First-principles data

Within DFT-r2SCAN, hcp-Ru STGB (11-24)[1-100] with Mn solute (substituting for Ru 2.6 Å from the boundary plane, one solute atom per 0.65 nm²) (remark: this method missed its lab check) is found to have a dopant or impurity segregation energy, bulk Ru substitutional site as zero (negative if trapped) of 0.00 eV.
Within rev-vdW-DF2//r²SCAN+rVV10, the ligand transfer Cl* + Sn(acac)2 → acac* + SnCl(acac), which hands acac to a top La atom (originally bonded to 8 Cl) on LaCl3 surface with (10-10) orientation (1.96 nm² cell) (remark: not checked against measurements) is found to have a relative energy of the most stable bound configuration found, referenced to the separated reactants of -1.95 eV and a reaction energy from the strongest-bound state located to the separated products of 1.24 eV.
A substitutional sulfur impurity paired with a substitutional sulfur impurity (S_Ge–S_Ge) in Ge (germanium) (at the measured lattice, charge +2, D3d symmetry, local vibrational mode: the highest of 2, shared by the defect's S and S, 2-fold degenerate) was studied in RPBE, where its harmonic mode frequency ω (64-site supercell, Brillouin zone sampled at one point) equals 307 cm⁻¹.
Vanadium replacing silicon paired with a fluorine interstitial defect in 4H-silicon carbide (P63mc) (4H polytype, charge +1, spin 1/2, on the quasi-cubic site of Si, about C1 symmetry, nucleus: C with 3 Si at 1.85 to 1.87 Å and 1 V at 1.96 Å, 1.96 Å from the atom with the most spin) was studied in DD-PBE0 on HSE06 geometries, where its isotropic HFCC for ¹³C equals -11.7 MHz, its ¹³C anisotropic hyperfine parameter b (A∥ = a + 2b) equals 2.00 MHz and its net spin within the atom's Voronoi cell equals -0.005 electrons.
F segregated to the coincidence interface between Cu(111) and C-terminated 3C-SiC(-1-1-1) (one solute atom per 0.72 nm², matched at 13:9 surface cells, rotated by 13.9°, SiC strained by -1.4% and -1.4%) was studied in DFT-PBEsol (remark: the same calculation in r2SCAN missed its lab check; an idealized interface, with no sites tried inside the SiC), where its Rice-Wang strengthening energy per solute atom (positive = strengthening, negative = embrittling), solute remaining on the Cu surface equals -1.97 eV.
Within HSE06 ΔSCF on r²SCAN+rVV10 geometries, an O atom (bonded to H and C) of intact adsorbed acetic acid on bare β-Si3N4 (10-10) surface (coverage 0.76 per nm²) (remark: not checked against measurements; at best metastable, as a reacted form is lower; a bond of the surface opens) is found to have a ΔBE(O 1s) vs. O bonded to H and C in AcOH(g) of -2.08 eV.
Arsenic replacing nitrogen paired with phosphorus replacing nitrogen (As_N–P_N) in GaN (gallium nitride) (charge +1, spin 1/2, about C1 symmetry, nucleus: Ga with 3 N at 1.92 to 1.93 Å and 1 P at 2.28 Å, 5.04 Å from the atom with the most spin) was studied in DFT-HSE06 (remark: the isotropic part lacks core polarization), where its gallium-69 hyperfine parameter along the principal axis of weakest coupling equals 60.2 MHz, its gallium-69 hyperfine parameter along the principal axis of second-strongest coupling equals 61.5 MHz and its largest-magnitude principal value of the ⁶⁹Ga hyperfine tensor equals 128 MHz.
An O atom (bonded to 3 Ga at 1.84 to 1.98 Å) in amorphous In-Ga-O with In:Ga = 1:5 (defect-free, quenched sample 7) was studied in DFT-r2SCAN (remark: such values missed their lab check; a learned potential made the glass), where its nuclear quadrupole coupling constant C_Q of ¹⁷O equals 5.00 MHz and its quadrupole asymmetry parameter η equals 0.20.
A self-supporting film (orientation (010), thickness 0.99 nm) of ZrSi2 (zirconium disilicide) (Cmcm) (6 atomic layers, both faces Si-terminated and cut 2.14 Å above the next Zr layer) was studied in DFT-r2SCAN, where its relaxed interlayer distance between layers 1 and 2 from the top equals 2.217 Å, its relaxed interlayer distance between layers 2 and 3 from the top equals 0.736 Å and its relaxed interlayer distance between layers 3 and 4 from the top equals 1.589 Å.
the gas-phase reaction Ti(CH3O)2Cl2 + CH3OH → Ti(CH3O)3Cl + HCl was studied in ωB97X-D3(BJ), where its ΔS‡(298 K, 1 bar) relative to separated reactants on the singlet surface equals -167.2 J/(mol K) and its zero-point vibrational energy contribution to the enthalpy of activation from separated reactants along the singlet path equals -8.5 kJ/mol.
Within B3LYP-D4/C-PCM, the aqueous cleavage of the Si-O bond of Si(CH2NH2)(OH)2-OSiH3 (a cluster model of a low-k film or a silane's monolayer) by HF with H3O⁺ (3 further explicit waters, etchant at 1 mol/L, its parts already together, associative path) (remark: this method missed its lab check) is found to have a free-energy increase ΔG at 25 °C between the two states identified by ωB97M-V as setting the barrier of 36.0 kJ/mol.
a Si dangling bond (backed by three O) with added H near the interface of SiO2 on Si0.75Ge0.25(001) strained to Si (3.6 Å into the amorphous SiO2 from interface 2) was studied in HISS (remark: one site in one model; a lower structure may be missing; the same calculation in HSE06 missed its lab check), where its defect passivation energy with a reservoir of H2 molecules and a mid-gap Fermi level in Si0.75Ge0.25 (negative for an exothermic reaction) equals -2.04 eV.
the first transition state (TS1) along the pathway by which HF breaks the Hf–O bond of Hf(OH)3-OHf(OH)3 (a cluster representing HfO2) in water (4 further explicit waters, etchant at 1 mol/L, a path on which the metal first binds the new group; at this point: Hf-F forms) was studied in B3LYP-D4/C-PCM, where its Hf–O distance to the leaving group equals 2.136 Å, its absolute value of the imaginary frequency equals 104 cm⁻¹, its length of the partially formed Hf-F bond equals 3.103 Å and its forming bond–leaving group bond angle equals 80 deg.
A Zn atom (bonded to 4 O; 3.58 Å from the defect) at interstitial H (charge -1; as H on metal; nearest metals In at 1.8 Å, In at 2.0 Å, Zn at 2.9 Å, Zn at 3.1 Å and In at 3.4 Å) in amorphous In-Zn-O with In:Zn = 2:1 was studied in DFT-r2SCAN (remark: such values missed their lab check; a learned potential made the glass; usually not the lowest form at this charge), where its zinc-67 quadrupolar coupling C_Q equals 20.5 MHz and its quadrupole asymmetry parameter η equals 0.26.
An O atom (of a hydroxyl; neighbours Ga at 2.10 Å (which has 5 O), Zn at 2.14 Å (5 O), In at 2.19 Å (6 O); H at 0.971 Å; 0.97 Å from the defect) at interstitial H (charge -1; as a hydroxyl; nearest metals Ga at 2.3 Å, Ga at 2.5 Å, Ga at 2.6 Å, Zn at 2.6 Å and In at 2.6 Å) in amorphous In-Ga-Zn-O (In:Ga:Zn = 2:1:2) was studied in r²SCAN ΔSCF (remark: a learned potential made the glass; metals trap two of the electrons, and in HSE06 such forms are almost never as stable as charge +1; includes a lasting rearrangement of the glass; without the cell's charged background, about 0.2 eV higher per unit of positive charge), where its XPS chemical shift ΔE_b of the O 1s level relative to its mean in the defect-free film equals 1.32 eV.
Within DFT-r2SCAN, a self-supporting film (orientation (110), thickness 1.75 nm) of HfN (hafnium nitride) (Fm-3m) (11 atomic layers, 300 K, current along [001]) (remark: not checked against measurements; magnetic here, unlike the bulk, perhaps spuriously) is found to have a G_ball/W (ΔE_F = -0.2 eV) of 17.6 G₀/nm, a G_ball/W (ΔE_F = -0.1 eV) of 18.9 G₀/nm, a G_ball/W (ΔE_F = +0.1 eV) of 20.4 G₀/nm and a G_ball/W (ΔE_F = +0.2 eV) of 21.3 G₀/nm.
Within DFT-r2SCAN, a Zn atom (bonded to 4 O; 3.15 Å from the defect) at interstitial H (charge +1; as a hydroxyl; nearest metals Ga at 2.4 Å, Ga at 2.6 Å, Zn at 2.6 Å, Ga at 2.6 Å and Zn at 3.2 Å) in amorphous Ga-Zn oxide (Ga:Zn = 2:1) (remark: not checked against measurements; a learned potential made the glass; without the cell's charged background, about 0.2 eV higher per unit of positive charge; with the core hole its sign may differ) is found to have an initial-state zinc 1s core-electron binding energy minus its mean value in the film without defects of 0.00 eV and an initial-state chemical shift of the Zn 1s XPS binding energy from the same atom's defect-free value of 0.10 eV.
Within r²SCAN+rVV10, a bilayer of H-MoSeTe (Se-Mo-Te from the bottom) with its upper layer shifted 7/12 of the cell's long diagonal from AbA AbA stacking (sites lettered from the bottom, anions in capitals, AbA BcB is at 1/3) (remark: not checked against measurements) is found to have an energy measured from that of the AbA BcB registry of 15.40 meV per unit cell, a spacing of the atomic planes bounding the van der Waals gap of 3.483 Å and a potential step ΔV (upper minus lower vacuum) of 1461.9 mV.
Within DFT-r2SCAN, the Pt-H pair (Pt on Ni's site and interstitial H) in NiSi (Pnma) (MnP type structure, 96-site supercell, 3.38 Å apart, sharing 1 host neighbour, H beside 3 Ni and 2 Si) (remark: not checked against measurements) is found to have a binding energy of the complex (positive if association is favoured) of 0.026 eV.
Within PBE0-D3(BJ)//ωB97X-D3(BJ), the gas-phase protolysis SiClF2CH3 + HF → SiClF3 + CH4 is found to have a Δ_rH(298 K) of -118.9 kJ/mol.
Within DD-r²SCAN, an yttrium vacancy (V_Y) in cubic yttrium oxide (Ia-3) (on the Y site with 6 O neighbours at a mean 2.28 Å, net spin 1 μB at charge 0 and 0 μB at charge -1) (remark: one charge is never the lowest (negative U); the host also self-traps holes; such barriers missed their lab check, and real ones can be far lower) is found to have a hole capture barrier from Marcus theory (initial charge state -1) of 0.17 eV.
B diffusion along the Σ7 (321)[-111] symmetric tilt grain boundary in fcc Rh was studied in DFT-PBEsol (remark: the same calculation in r2SCAN missed its lab check), where its energy difference between substitutional B and the most stable state of B there equals 0.99 eV and its ΔE(B_i) relative to the most stable B state there equals 0.00 eV.
Within r²SCAN on HSE06 geometries, titanium replacing hafnium paired with an oxygen vacancy (Ti_Hf–V_O) in HfSiO4 (hafnium silicate) (I41/amd) (charge -2, spin 1, about Cs symmetry, nucleus: Si with 4 O at 1.58 to 1.65 Å, 3.16 Å from the atom with the most spin) is found to have a net spin within the atom's Voronoi cell of 0.004 electrons.
gaseous SiHBr2I (name: dibromoiodosilane) was studied in G0W0@ωB97X-D3(BJ)//ωB97X-D3(BJ), where its binding energy of occupied level 1 counted down from the HOMO, degenerate levels counted once equals 10.3 eV, its binding energy of occupied level 2 counted down from the HOMO, degenerate levels counted once equals 11.1 eV, its binding energy of occupied level 3 counted down from the HOMO, degenerate levels counted once equals 11.6 eV, its binding energy of occupied level 4 counted down from the HOMO, degenerate levels counted once equals 13.1 eV, its binding energy of occupied level 5 counted down from the HOMO, degenerate levels counted once equals 13.6 eV and its binding energy of occupied level 6 counted down from the HOMO, degenerate levels counted once equals 14.0 eV.